Computed values

## intermetallic NdHg2 in P6/mmm, hexagonal
r2SCAN results
unscreened Drude plasma energy: 5.13 eV
minimum Drude plasma frequency over polarization directions: 4.42 eV
first (lowest) plasmon energy: 6.86 eV
plasmonic FOM (−Re ε/Im ε) at 633 nm: 0.21
solar absorptivity of the opaque material: 41 %
visible light transmission (VLT) through a 10 nm film: 27 %

## strontium antimonide SrSb5 in C2/m, monoclinic
r²SCAN+rVV10 results
unscreened Drude plasma energy: 5.22 eV
minimum Drude plasma frequency over polarization directions: 3.31 eV
first (lowest) plasmon energy: 14.42 eV
plasmonic FOM (−Re ε/Im ε) at 633 nm: 0.37
solar absorptivity of the opaque material: 29 %
visible light transmission (VLT) through a 10 nm film: 17 %

## Pd8Sn2Sb in Immm
r2SCAN results
unscreened Drude plasma energy: 4.50 eV
minimum Drude plasma frequency over polarization directions: 3.98 eV
plasmonic FOM (−Re ε/Im ε) at 633 nm: 0.43
solar absorptivity of the opaque material: 36 %
visible light transmission (VLT) through a 10 nm film: 29 %
hyperbolic spectral bandwidth Δ(ħω): 0.00 eV

## intermetallic BaAu3Al4 in P4/mmm, tetragonal
r2SCAN results
unscreened Drude plasma energy: 5.66 eV
minimum Drude plasma frequency over polarization directions: 3.92 eV
first (lowest) plasmon energy: 12.60 eV
plasmonic FOM (−Re ε/Im ε) at 633 nm: 0.82
solar absorptivity of the opaque material: 33 %
visible light transmission (VLT) through a 10 nm film: 43 %